Crystal & Space group & System & Method & Remark & Result \\
\hline
wurtzite zinc oxide & - & Cr at the Zn position, defect conc. 1E20/cm3, q = +2, 2 unpaired e⁻, excl. free-carrier scattering & r2SCAN + T-matrix and Boltzmann transport & this method missed its lab check on dopants that give free carriers; the defect's scattering is probably a little low; leaves out scattering by the defect's spin or reorientation & avg. phonon-defect relaxation rate 1/τ_def (f = 1.5 THz) 1.3 ns⁻¹; avg. phonon-defect relaxation rate 1/τ_def (f = 2 THz) 4.5 ns⁻¹; avg. phonon-defect relaxation rate 1/τ_def (f = 3 THz) 47 ns⁻¹; avg. phonon-defect relaxation rate 1/τ_def (f = 4 THz) 57 ns⁻¹ \\
α-Ga2O3 & R-3c & interstitial Mg, charge +2, no free-carrier scattering, 1e20 defects/cm³ & HSE06 (partly with r2SCAN force constants) + T-matrix and Boltzmann transport & the same calculation in r2SCAN missed its lab check on dopants that give free carriers; the defect's scattering is probably a little low & avg. phonon-defect relaxation rate 1/τ_def (f = 1.5 THz) 4.7 ns⁻¹; avg. phonon-defect relaxation rate 1/τ_def (f = 2 THz) 17 ns⁻¹; avg. phonon-defect relaxation rate 1/τ_def (f = 3 THz) 150 ns⁻¹; avg. phonon-defect relaxation rate 1/τ_def (f = 4 THz) 150 ns⁻¹; avg. phonon-defect relaxation rate 1/τ_def (f = 6 THz) 130 ns⁻¹; avg. phonon-defect relaxation rate 1/τ_def (f = 8 THz) 190 ns⁻¹ \\